{"formula": "Ga3Mn2", "sg": "P-3m1, No. 164", "case": "-2.4% biaxial strain in the (0001) plane", "xc": "LDA", "density of states within about 0.2 eV of the Fermi level [states/eV per atom]": 0.544, "spin polarisation near the Fermi level [%]": 21.17, "largest spin moment on one atom [μB]": 1.323, "magnetocrystalline anisotropy (positive for an easy axis) [meV/atom]": 0.011, "magnetocrystalline anisotropy per volume (positive for an easy axis) [MJ/m³]": 0.136, "orbital moment of the most magnetic element [μB]": 0.030}
{"formula": "Co4Ni3Pt", "sg": "Pmm2, No. 25", "case": "+2% biaxial strain in the (010) plane, other dimensions held", "xc": "r2SCAN", "density of states within about 0.2 eV of the Fermi level [states/eV per atom]": 1.000, "spin polarisation near the Fermi level [%]": -72.00, "largest spin moment on one atom [μB]": 2.018}
{"formula": "AsBi2PSc4", "sg": "P2/m, No. 10", "case": "-3% biaxial strain in the (010) plane, other dimensions held", "xc": "r2SCAN", "density of states within about 0.2 eV of the Fermi level [states/eV per atom]": 0.202, "energy relative to the unstrained cell [meV/atom]": 27.02, "mean in-plane stress, positive in tension [GPa]": -6.531}
{"formula": "GeMnVW", "sg": "F-43m, No. 216", "xc": "LDA", "remark": "not the ground state; doubtful", "density of states within about 0.2 eV of the Fermi level [states/eV per atom]": 0.853, "mean Fermi velocity [10⁵ m/s]": 3.076}
{"formula": "Cu2MoPt3", "sg": "P4/mmm, No. 123", "case": "+0.5% biaxial strain in the (001) plane", "xc": "vdW-DF-C09", "density of states within about 0.2 eV of the Fermi level [states/eV per atom]": 0.612}
{"formula": "AlMoTi2", "sg": "P4/mmm, No. 123", "xc": "LDA", "density of states within about 0.2 eV of the Fermi level [states/eV per atom]": 0.644, "mean Fermi velocity [10⁵ m/s]": 3.648}
{"formula": "HfSe", "sg": "P6_3/mmc, No. 194", "case": "on the lattice of TiSe", "xc": "LDA", "density of states within about 0.2 eV of the Fermi level [states/eV per atom]": 0.339, "mean Fermi velocity [10⁵ m/s]": 4.609}
{"formula": "NiRu7", "sg": "P-6m2, No. 187", "case": "-1% biaxial strain in the (10-10) plane", "xc": "LDA", "density of states within about 0.2 eV of the Fermi level [states/eV per atom]": 1.105}
{"formula": "AlMo3", "sg": "Immm, No. 71", "xc": "r2SCAN", "density of states within about 0.2 eV of the Fermi level [states/eV per atom]": 0.710, "mean Fermi velocity [10⁵ m/s]": 3.966}
{"formula": "MgZrZn", "sg": "P4/nmm", "xc": "BEEF-vdW", "density of states within about 0.2 eV of the Fermi level [states/eV per atom]": 0.591, "Young's modulus (Hill average) [GPa]": 94.26, "elastic constant C11 [GPa]": 118.3, "elastic constant C12 [GPa]": 32.05, "elastic constant C13 [GPa]": 51.66, "elastic constant C33 [GPa]": 86.11}
{"formula": "P2Pt5Y2", "sg": "P4/mmm, No. 123", "case": "on the lattice of Y2Rh5P2", "xc": "PBEsol", "density of states within about 0.2 eV of the Fermi level [states/eV per atom]": 0.337}
{"formula": "Ge3Pt4Si", "sg": "R3m, No. 160", "case": "on the lattice of Sn4SiGe3", "xc": "HSE06", "remark": "doubtful: a control may not isolate what it is meant to, or may not be quite as described", "density of states within about 0.2 eV of the Fermi level [states/eV per atom]": 0.209}